DFT results

| formula | space group | method | ΔHf [eV atom⁻¹] |
|---|---|---|---|
| WAs | I41md | GGA-PBE | 0.3 |
| Pt₄As₇Sb | No. 146 | GGA-PBEsol | -0.5 |
| Hg₂Li₃SbO₆ | No. 12 | AM05 | -1.3 |
| Sn₃SSeTe | No. 107 | RPBE | -0.4 |